Calculated properties

With PET-MAD-S 1.6 (machine-learned potential), we obtain for orthorhombic GeSiO4 [Imm2, No. 44] (at 7.5 GPa) a volume of 15.5 Å³/atom.